[r2SCAN+rVV10] originally bare (010) face of alpha-MoO3 with 5.4 oxygen atoms removed per square nanometer and 2 Cl put in place of each, in-plane supercell area: 1.29 nm2 (remark: a rebuilt layer, which a real surface needn't reach; from a provisional projection; the slab may be too thin): average Cl–Mo ICOHP of added Cl bonded to 1 Mo = -4.51 eV, average Cl–Mo ICOBI of added Cl atoms coordinated to 1 Mo = 0.84